Within r²SCAN, cubic ScZrRu2 (Fm-3m) is found to have a V/N of 17 A^3/atom.

cubic LiMoOsIr (F-43m) was studied in r2SCAN+rVV10, where its V/N equals 14 A^3/atom.

rhombohedral ZnGaPS (R3m) was studied in r²SCAN, where its V/N equals 20 A^3/atom.

Within r2SCAN+rVV10, rhombohedral ZnAlAsTe (R3m) is found to have a V/N of 25 A^3/atom.